We ran DFT (PBEsol) on HfCu3 (space group Pm-3m) (on the lattice of VCu3) and found that its minimum optical phonon frequency ω_min at the Γ point (imaginary modes negative) is 104.4 cm⁻¹.